DFT results

single Re atom on S-deficient freestanding monolayer 1T-PtS2, one S atom removed from the top surface, where it lands from below; r2SCAN+rVV10; Bader charge of Re 0.84 e; Hirshfeld moment of Re 3.63 μB; net spin moment 5 μB; shortest Re-S distance 2.34 Å
tantalum disilicide (TaSi2) [P6222], point defect Re_Ta; r2SCAN; Bader charge of Re -0.54 e; magnetic moment of Re 0 μB; relaxation volume -5.1 Å³; shortest Re-Si distance 2.57 Å; shortest Re-Ta distance 3.26 Å
RuSi [Pm-3m], added Re atom, having taken the site of one Ru, which it pushed off; r2SCAN; Bader charge of Re -0.60 e; magnetic moment of Re 0 μB; relaxation volume 28.2 Å³; shortest Re-Si distance 2.54 Å; shortest Re-Ru distance 2.96 Å
Re interstitial in a-Ru80P20, relaxed from the largest voids, mean over sites; r2SCAN (remark: a learned potential made the glass); Bader charge of Re (at the easiest hop's saddle) 0.46 e; Bader volume of Re (at the easiest hop's saddle) 14.2 Å³; magnetic moment of Re (at the easiest hop's saddle) 0 μB; distance from Re to its nearest atom (at the easiest hop's saddle) 2.38 Å
1H-WSe2 monolayer, free-standing, with one top-side Se point vacancy and one Re atom, where it lands from above; r2SCAN+rVV10; Bader charge of Re 0.01 e; Hirshfeld moment of Re 2.44 μB; net spin moment 3 μB; shortest Re-W distance 2.59 Å
molybdenum phosphide (MoP) [P-6m2], rhenium diffusing by the vacancy mechanism, on Mo's site, paired with a vacancy of Mo; r2SCAN; Bader charge of Re (at the transition state) 0.45 e; magnetic moment of Re (at the transition state) 0.89 μB; relaxation volume (at the transition state) 2.5 Å³; shortest Re-P distance (at the transition state) 2.21 Å; shortest Re-Mo distance (at the transition state) 2.65 Å